Formula & Space group & Case & Theory & Remark & Result \\
\hline
Sr5Ti4O13 in the Ruddlesden-Popper structure with 2 substitutional Ba on the Sr sublattice per 2-formula-unit cell & - & lowest arrangement found, stress-free, space group Cm, the ideal Ruddlesden-Popper cell's axes a ≤ b & PBEsol on r²SCAN+rVV10 geometries & not checked against measurements & site-averaged aa component of the Ti Born effective charge tensor 7.10 e; average Born dynamical charge of Ti along b 7.10 e; avg. Ti Born effective charge (BEC, cc component) 6.36 e; site-averaged aa component of the O Born effective charge tensor -3.16 e; average Born dynamical charge of O along b -3.16 e; avg. O Born effective charge (BEC, cc component) -2.99 e \\
amorphous Ga-Zn mixed oxide with a molar Ga-to-Zn ratio of 2:1 & - & Zn atom (bonded to 4 O; 3.46 Å from the defect) at an O vacancy holding one H (charge +1; as H on metal; the missing O was bonded to 3 Ga; nearest metals Ga at 1.6 Å, Ga at 2.7 Å, Ga at 3.2 Å, Ga at 3.4 Å and Zn at 3.4 Å) & LAK on r²SCAN geometries & such values missed their lab check; a learned potential made the glass & zinc-67 quadrupolar coupling C_Q 33.9 MHz \\
the gas-phase protolysis Ir(acac)3 + CH3OH → Ir(CH3O)(acac)2 + Hacac & - & Hacac: acetylacetone (enol), acac: acetylacetonate & transition-state theory with Eckart tunneling on ωB97M-V//ωB97X-D3(BJ) & this method missed its lab check on rates; in ωB97M-V at 300 °C it's limited by the products' separation, so only an upper bound & log10 of the reaction efficiency k/k_coll at 100 °C in the high-pressure limit -21.8; log10 of the reaction efficiency k/k_coll at 200 °C in the high-pressure limit -16.7; log10 of the reaction efficiency k/k_coll at 300 °C in the high-pressure limit -13.3; log10 of the reaction efficiency k/k_coll at 400 °C in the high-pressure limit -11.4 \\
Rh & Fm-3m & randomly placed Mg atoms on Rh sites, 2.9 per 100 lattice sites, atoms at rest, averaged over directions & r²SCAN + Kubo-Greenwood on PBEsol geometries & - & electrical resistivity in the T → 0 limit 9.2 μΩ-cm; specific residual resistivity of the defects ρ_0/c 3.2 μΩ cm per % of sites \\